Computed values

| Formula | Space group | System | Theory | Remark | Computed bandgap energy [eV] | expt. |
|---|---|---|---|---|---|---|
| monoclinic GeSi3 | P2/m | (001)-plane biaxial strain: +2.4%, cell clamped out of plane | HSE06@PBE | doubtful: a single step from semilocal orbitals may not be sound here | 0.69 | - |
| cuprite-type Ag2O | - | - | HSE06+D3(BJ) | - | 1.18 | band gap 1.2 eV |
| monoclinic GeSiO4 | P2 | - | PBEsol | - | 4.08 | - |
| wurtzite SiC | - | under uniaxial strain of -0.75% in the [11-20] direction | PBEsol | - | 2.04 | unstrained SiC (2H, P63mc): band gap 3.2 eV |
| cubic titanium sulfide (TiS2) | Fm-3m | - | r²SCAN | - | 0.00 | TiS2 (CdI2 type, P-3m1): band gap 0.3 eV (single crystal) |
| orthorhombic Pb2GeSiO8 | Cmm2 | fixed Sn2GeSiO8 cell | PBEsol | - | 0.43 | - |
| rhombohedral indium aluminum oxide (InAlO3) | R3c | (10-10)-plane biaxial strain: +1% | GW (G0W0@PBEsol) | - | 3.77 | - |
| monoclinic SnC2O6 | C2 | - | HSE06@PBE | - | 4.63 | - |
| tetragonal gallium aluminum phosphide (Ga4AlP5) | I-4m2 | - | HSEsol | - | 2.20 | - |
| orthorhombic intermetallic CuCoPtNi | Pmmm | - | TPSS | - | 0.00 | - |
| NaCrSe2 | C2/m | - | LDA | not the ground state | 0.56 | - |
| trigonal Si7C | P3m1 | under uniaxial strain of +0.8% in the [11-20] direction | PBE | - | 0.00 | - |